HSE06 hybrid DFT gives an added C atom (bonded to 1 C at 1.47 Å and 3 Si at 1.78 to 1.84 Å; 6.6 Å into the 4H-SiC from the interface at the Si face (0001) of 4H-SiC) at interstitial C (charge -2; 6.6 Å into the 4H-SiC from the interface at the Si face (0001) of 4H-SiC) in a stack of SiO$_2$/4H-SiC structure with polar interfaces (remark: one small model of the interface) an IAO atomic charge of carbon in the electronic ground state of -0.90 e.